[LDA on r2SCAN+rVV10 geometries] antipolar o-Hf₀.₅Zr₀.₅O₂ (100) film (Pbca, freestanding, 6 cation layers thick), indexed with a = 10.0 Å, b = 5.2 Å, c = 5.1 Å, alternating Hf/Zr layers, coverage of 1 HCl per 27 Å² surface cell on each side (remark: not checked against measurements): surface energy per unit area (mean of both faces, relative to the crystal and free HCl at 0 K) = 0.65 J m-2, energy with respect to the bulk monoclinic (P21/c) phase and isolated HCl at 0 K = 204.8 meV per cation, bulk energy difference ΔE, parent phase minus monoclinic (P21/c) phase = 26.8 meV per cation
[r2SCAN on r2SCAN+rVV10 geometries] antipolar o-ZrO₂ (010) film (Pbca, freestanding, 6 cation layers thick), ε_∥ = +1.5% (biaxial), both faces clean, (hkl) in the 10.1 × 5.3 × 5.1 Å setting (remark: not checked against measurements; it may have no barrier to the lower form; only metastable): surface energy per unit area (mean of both faces, relative to the equally strained crystal) = 1.58 J m-2, energy relative to the unstrained bulk monoclinic (P21/c) phase = 485.3 meV per cation, size of the vacuum-level shift from one face to the other = 0.00 eV